DFT results

DFT-PBE predicts that rhombohedral ordered AlP₀.₆As₀.₄(11-20) surface in R3m (3.9 Å film) (remark: doubtful: it includes the strain energy of another functional's geometry) has a specific surface energy of 0.66 J/m².
DFT-PBE gives hcp Al(10-10) surface in P6₃/mmc (14.8 Å film) a specific surface energy of 0.83 J/m². When Al (fcc, Fm-3m) is measured, the mean surface energy is 1.14 J/m².
rigid-ion Morse (force field) predicts that the (11-20) surface plane of rhombohedral aluminum oxide (Al₂O₃) in R3m (6.1 Å film) has a specific surface energy of 2.31 J/m². Experiment gives Al2O3 (phase not stated) a mean surface energy of 0.905 J/m² (face).
DFT-PBE gives the (110) surface plane of monoclinic Fe₄Ni₃ intermetallic in C2/m (7.9 Å film) a specific surface energy of 2.14 J/m².
PET-OMAD-S (machine-learned potential) predicts that the (100) surface plane of orthorhombic sodium bismuth sulfide (NaBiS₂) in Fdd2 (6.1 Å film) has a specific surface energy of 0.69 J/m².
DFT-PBE gives the (010) surface plane of orthorhombic NiCuAl intermetallic in Imm2 (5.0 Å film) a specific surface energy of 1.83 J/m².
PET-OMat-S (machine-learned potential) gives the (001) surface plane of orthorhombic Cu₃Zn₂ intermetallic in Immm (13.3 Å film) a specific surface energy of 1.56 J/m².
DFT-PBE gives orthorhombic TaNbCTe(100) surface in Imm2 (6.4 Å film) a specific surface energy of 0.79 J/m².
optB86b-vdW gives the (111) surface plane of cubic AgSn₂ intermetallic in Fm-3m (7.9 Å film) (remark: doubtful: it includes the strain energy of another functional's geometry) a specific surface energy of 0.57 J/m².
EAM (force field) predicts that the (11-20) surface plane of rhombohedral AuCu₃ intermetallic in R-3m (6.7 Å film) has a specific surface energy of 1.55 J/m².
PET-OMat-S (machine-learned potential) predicts that trigonal ordered ZnS₀.₅Se₀.₅(11-20) surface in P3m1 (5.9 Å film) has a specific surface energy of 0.34 J/m².
MACE-MPA-0 (machine-learned potential) gives monoclinic ordered In₀.₂₅Ga₀.₂₅Al₀.₅P(010) surface in Cm (9.8 Å film) a specific surface energy of 0.72 J/m².
DFT-PBEsol gives the (100) surface plane of tetragonal calcium nitride (CaN₂) in I4/mmm (5.3 Å film) a specific surface energy of 0.66 J/m².
SevenNet-0 (machine-learned potential) predicts that the (11-20) surface plane of rhombohedral cobalt nickel silicide (CoNiSi₄) in R-3m (3.7 Å film) has a specific surface energy of 1.07 J/m².
vdW-DF-C09 predicts that hcp Ir(0001) surface (6.7 Å film) (remark: doubtful: it includes the strain energy of another functional's geometry) has a specific surface energy of 3.23 J/m².
PET-OMat-S (machine-learned potential) predicts that LiNbO3-type ZnTiO₃(11-20) surface in R3c (5.1 Å film) has a specific surface energy of 0.90 J/m².
PET-OMAD-S (machine-learned potential) predicts that delta-WN(11-20) surface in P-6m2 (8.5 Å film) has a specific surface energy of 1.88 J/m².
DFT-PBEsol predicts that B2 CoFe(110) surface in Pm-3m (7.9 Å film) has a specific surface energy of 2.66 J/m².
DFT-PBEsol gives orthorhombic Ga₃NAs₂(100) surface in Imm2 (3.7 Å film) a specific surface energy of 0.50 J/m².
DFT-PBEsol gives the (0001) surface plane of trigonal tin oxide (SnO₂) in P3₁21 (10.4 Å film) a specific surface energy of 0.60 J/m².
DFT-PBEsol predicts that the (11-20) surface of In2PSb in R3m (8.8 Å film) has a specific surface energy of 0.44 J/m².
DFT (LDA) predicts that beta-Co(111) surface (12.0 Å film) (remark: doubtful: it includes the strain energy of another functional's geometry) has a specific surface energy of 2.64 J/m². In experiments on Co (Fm-3m), the mean surface energy is 1.95 J/m² (solid at melting point).
MACE-MPA-0 (machine-learned potential) gives tetragonal LaAgOS(100) surface in P4/nmm (16.4 Å film) a specific surface energy of 0.82 J/m².
PET-OMat-S (machine-learned potential) predicts that the (100) surface of TiPtSi2 in Pmn21 (4.0 Å film) has a specific surface energy of 1.15 J/m².
WC predicts that bcc K(001) surface (15.6 Å film) (remark: doubtful: it includes the strain energy of another functional's geometry) has a specific surface energy of 0.12 J/m². Experimentally, K (bcc, Im-3m) has a mean surface energy of 0.149 J/m².
PET-OMat-S (machine-learned potential) gives the (110) surface of K3GaP2 in C2/c (14.6 Å film) a specific surface energy of 0.19 J/m².
PET-OMat-S (machine-learned potential) predicts that the (001) surface plane of orthorhombic titanium molybdenum silicide (Ti₂MoSi₆) in C222 (19.4 Å film) has a specific surface energy of 1.71 J/m².
DFT-PBEsol predicts that the (10-10) surface plane of trigonal lutetium scandium nitride (LuSc₂N₃) in P-3m1 (8.4 Å film) has a specific surface energy of 3.40 J/m².
MACE-MPA-0 (machine-learned potential) gives rhombohedral ordered Ta₀.₅Nb₀.₅Fe₂Al(11-20) surface in R-3m (8.4 Å film) a specific surface energy of 2.16 J/m².
DFT-PBE gives tetragonal ZrSiS(100) surface in P4/nmm (8.8 Å film) (remark: doubtful: it includes the strain energy of another functional's geometry) a specific surface energy of 1.64 J/m².
DFT-PBEsol predicts that monoclinic TiTaGeSi₃(100) surface in C2 (4.2 Å film) has a specific surface energy of 1.74 J/m².
DFT (r2SCAN) predicts that the (100) surface plane of tetragonal Cr₂Tl intermetallic in I4/mmm (7.6 Å film) (remark: doubtful) has a specific surface energy of 1.41 J/m².